Computed values

formula	symmetry	system	method	remark	result
bare TiN(100) surface	-	reaction RuCp2 → C10H9Ru* + H* (by C-H scission, on the surface's metal atoms; RuCp2 = bis(cyclopentadienyl)ruthenium) at a full inhibitor layer of butanethiol (bound by BuSH → C4H9S* + ½ H2; 5.6 per nm²), at a gas pressure of 10 Pa, in a 1.78 nm² simulation cell	transition-state theory on optB88-vdW//r²SCAN+rVV10	not checked against measurements; from a constrained structure, not a true saddle; the inhibitors move aside, over an unknown barrier; the reference layer relaxed to a lower form; with estimated vibrations	Arrhenius activation energy of the reaction from the adsorbed state (250 °C) 5.83 eV; log10 of the rate constant of the reaction from the adsorbed state in s⁻¹ (250 °C) -43.4; log10 of the reaction probability per collision (250 °C) -55.2
amorphous-phase Al2O3	-	reaction Al-O + NH3 → Al-NH2 + H-O of one molecule with one Al-O bond, for a single typical 1.91 Å bond, target Al 5-fold coordinated by O, leaving O 4-fold by Al at 91°, 92° and 156° to the bond	rev-vdW-DF2 on r²SCAN+rVV10 geometries	barely checked against measurements; a learned potential made the glass; other bonds change too; probably about 0.2 eV too low, to judge by coupled cluster on molecules; the search is unsure in glasses with a metal; includes the molecule's move from another atom, where it may react more easily; the attacked bond doesn't fully break; the starting state may be no true minimum	activation barrier (from the molecule's lowest state beside the bond) 1.66 eV
indium zinc oxide (amorphous, 2 In per 1 Zn)	-	O atom (bonded to 3 In and 1 Zn; 3.87 Å from the defect) at interstitial H (charge +1; as a hydroxyl; nearest metals Zn at 2.4 Å, In at 2.7 Å, In at 2.7 Å, Zn at 2.8 Å and In at 2.9 Å)	DFT (r2SCAN)	such values missed their lab check; a learned potential made the glass; includes a lasting rearrangement of the glass	quadrupole coupling C_Q of ¹⁷O 2.63 MHz; field-gradient asymmetry η 0.75
the gas-phase ion-pair formation e⁻ + ReO3Br → ReO3⁺ + Br⁻ + e⁻	-	-	PBE0-D3(BJ)//ωB97X-D3(BJ)	not checked against measurements	thermochemical threshold energy at 0 K 10.98 eV
reactant complex (RC) for the abstraction RhCl3(g) + H(g) → RhCl2(g) + HCl(g)	-	spin-1/2 state	ωB97X-D3(BJ)	-	Rh-Cl distance (bond that the reaction breaks) 2.15 Å; Rh-Cl Mayer bond order (bond that the reaction breaks) 1.09; H-Cl distance (bond that the reaction forms) 2.61 Å; H-Cl Mayer bond order (bond that the reaction forms) 0.03
monoclinic As2Se3	-	Mo_As center, 4e position, CN = 3 (Se), average neighbour distance 2.43 Å	hybrid DFT (HSE06)	a lower state may be missing	emission width at 300 K (electron capture at charge +1) 0.35 eV
amorphous InGaZnO4 generated with a cooling rate of 3 K/ps	-	O atom (bonded to 1 In, 1 Ga and 2 Zn; to 1 Ga and 2 Zn without the defect; 3.95 Å from the defect) at an O vacancy holding one H (charge -1; as H on metal; the missing O was bonded to 3 Ga; nearest metals Ga at 1.9 Å, Ga at 2.4 Å, Ga at 2.5 Å, Ga at 2.7 Å and Zn at 3.4 Å)	LAK on r²SCAN geometries	such values missed their lab check; a learned potential made the glass; it may ionize in a larger cell; metals trap two of the electrons, and in HSE06 such forms are almost never as stable as charge +1; the sign means little, as η is near 1	quadrupole coupling C_Q of ¹⁷O -2.03 MHz
IrAl	Pm-3m	freestanding 0.75-nm-thick (100)-oriented thin film, 5-layer slab, Al-terminated on both sides	DFT (r2SCAN)	magnetic here, unlike the bulk, perhaps spuriously	largest atomic magnetic moment 0.12 μB; lowest atomic magnetic moment (negative if opposed to the largest) -0.12 μB; net sum of the atomic magnetic moments (per 5-atom cell) 0.00 μB